Calculated properties

Formula  Space group  System  Functional  Remark  Result
amorphous ternary oxide containing indium and zinc in a mole ratio of 2 to 1  -  O atom (bonded to 3 In; 2.65 Å from the defect) at interstitial H (charge -1; as a hydroxyl; nearest metals In at 2.6 Å, In at 2.8 Å, In at 2.8 Å, In at 2.8 Å and In at 3.2 Å)  HSE06 on r2SCAN geometries  such values missed their lab check; a learned potential made the glass; it may ionize in a larger cell; metals trap two of the electrons, and in HSE06 such forms are almost never as stable as charge +1; includes a lasting rearrangement of the glass  oxygen-17 quadrupolar coupling C_Q 4.89 MHz
rock salt MgO  -  Au atom occupying a Mg lattice site, net spin 1 μB at charge 0 and 0 μB at charge -1  HSE  such barriers missed their lab check, and real ones can be far lower  classical electron trapping barrier from configuration-coordinate potential energy curves, defect charge 0 before capture 0.47 eV; Marcus activation energy for electron capture by the defect in charge state 0 0.56 eV; Marcus-theory energy barrier to hole capture, initial charge -1 0.76 eV
monoclinic Ga2O3  -  complex of a Ge atom occupying a Ga lattice site and a Mg atom occupying a Ga lattice site, charge +1, spin 1/2, on the Ga site with 4 O at a mean 1.84 Å and the Ga site with 6 O at a mean 2.00 Å, about C1 symmetry, nucleus: Ga with 4 O at 1.82 to 1.91 Å, 3.27 Å from the atom with the most spin  DD-PBE0 on HSE06 geometries  -  local spin population from Voronoi analysis -0.004 electrons
diamond cubic Si  Fd-3m  Zn on Si's site next to Zn on Si's site, net spin 2 μB at charge 0 and 1 μB at charge -1  DD-r2SCAN  the spin is unsure  mass-weighted structural difference ΔQ = (Σ mi ΔR_i²)^½ between charge states 0 and -1 0.94 amu^½ Å; largest atomic displacement between the 0 and -1 charge states 0.05 Å
amorphous GeS2  -  reaction Ge-S + HCl → Ge-Cl + H-S of one molecule with one Ge-S bond, at one 2.34 Å bond picked for a low transition state, with the attacked Ge bonded to 2 S, and the leaving S to 2 Ge at an angle of 83° to the bond  r2SCAN+rVV10  not checked against measurements; a learned potential made the glass  encounter complex energy relative to the infinitely separated molecule and glass -0.08 eV
polar o-Hf0.25Zr0.75O2 with 6.25% of the cations replaced by Al and 1.56% of the O sites left vacant as compensation  -  stress-free, one quasi-random Zr23Hf7Al2O63 cell, single domain, axis 1 the long one and 3 along the polarization as counted from fluorite  DFT-LDA  not checked against measurements; functionals disagree widely  e33 -1.69 C/m2
wurtzite Zn0.67Mg0.33O with 8.33% of the anions replaced by S  -  stress-free, one quasi-random Zn32Mg16O44S4 cell, single domain  r²SCAN  not checked against measurements  e33 1.31 C/m2; e31 -0.58 C/m2; e15 -0.44 C/m2; e31,eff of a substrate-clamped thin film -1.24 C/m2
4H-SiC  P63mc  Cl on C's site next to vanadium (V, which isn't a vacancy) on Si's site, on the quasi-cubic site of C and the quasi-cubic site of Si, net spin 1 μB at charge +3 and 2 μB at charge +2  DD-r2SCAN  such values missed their lab check  reorganization energy in charge state +3, from the optimized geometry of charge state +2 0.49 eV; Huang–Rhys factor in charge state +3, starting from the geometry of charge state +2 9.7; effective vibrational energy ħΩ of the charge +3 state along the +3/+2 configuration coordinate 45 meV; reorganization energy in charge state +2, from the optimized geometry of charge state +3 0.49 eV; Huang–Rhys factor in charge state +2, starting from the geometry of charge state +3 9.9; effective vibrational energy ħΩ of the charge +2 state along the +3/+2 configuration coordinate 44 meV
extra O atom at an interstitial site near the amorphous HfO2/amorphous SiO2 interface  -  1.0 Å into the amorphous HfO2 from interface 2, bonded to 2 Hf + 1 O at charge +2, bonded to 2 Hf + 1 Si at charge -2  r²SCAN  one site in one model; a metastable level in HSE06; the defect moves or rebonds away from this site; the same calculation in HSE06 missed its lab check  Et − Ev (0/-1), a-HfO2 1.60 eV
anatase TiO2(001) hydroxylated to 4.7 terminal OH groups/nm²  -  C atom (bonded to H and 2 C; one of 3 alike) of intact adsorbed pyridine, coverage 0.78 per nm²  r2SCAN+rVV10  the real surface's full reconstruction is left out  C–H bond length 1.08 Å; length of the shortest carbon–carbon bond 1.38 Å; d_max(C–C) 1.39 Å; height z (z = 0 at the top heavy atom of the adsorbate-free surface) 2.5 Å
aqueous Si-N bond cleavage of Si(NH2)2-NH in the Si(NH2)2NH(SiH2NH)3 ring (silicon nitride cluster model) by HF with H3O⁺  -  3 further explicit waters, etchant at 1 mol/L, its parts already together, associative path  PBE0-D3(BJ)/SMD//B3LYP-D4  this method missed its lab check  Gibbs energy change ΔG for forming the prereaction complex from the separated reactants at 25 °C -39.0 kJ/mol; first transition-state free energy referenced to the reactants at infinite separation (silicon–oxygen bond formation, 25 °C) -16.4 kJ/mol; free-energy difference at 25 °C (first intermediate, an adduct, minus separated reactants) -46.0 kJ/mol; free energy of the second transition state (2 hydrogen transfers) with respect to the isolated reactants at 25 °C -39.3 kJ/mol; G_rel of intermediate 2 (adduct, 25 °C, reference: reactants at infinite separation) -77.1 kJ/mol; ΔG(separated reactants → TS3) at 25 °C with 3 H transfers in TS3 -52.1 kJ/mol
reaction Ti(NH3)Cp2* → Ti(NH2)Cp2* + H* on N/Ti-terminated TiN(100)  -  -  optB88-vdW//rev-vdW-DF2  the same calculation in rev-vdW-DF2 missed its lab check; the barrier may be far too high, as the path may not begin at the reactant's lowest pose  activation barrier relative to the adsorbed reactant 0.83 eV